Computed values

Compound & Case & Theory & Remark & Length of the new Si-O bond in the product [Å] \\
\hline
β-Si₃N₄(0001) surface terminated with 6.0 OH nm⁻² and 6.0 NH nm⁻² & reaction O-H* + Si(nPr)(OMe)3 → O-Si(nPr)(OMe)2* + MeOH (Si(nPr)(OMe)3 = trimethoxy(propyl)silane), 1.50 nm² surface unit cell & r2SCAN+rVV10 & the slab has a lower form & 1.63 \\